Task: estimate the r2SCAN result for rhombohedral ordered Hf$_{0.5}$Zr$_{1.5}$C (space group #166) (plane: (0 0 1), along: 1 0 0).
Answer: ideal shear strength of the (001) planes along a 9.9 GPa and shear strain at the peak stress 25 %